Simulation summary

## cobalt protactinium oxide (CoPa2O6) (space group P-3m1)
r²SCAN+U results
mean atomic volume: 12 Å^3/atom